First-principles data

[HSE] ordered In0.25Al0.75P (P-43m), cobalt interstitial defect (Co_i), ordered alloy (remark: a lower state may be missing; this method missed its lab check on levels): emission FWHM at 300 K for electron capture in charge state +2 = 0.26 eV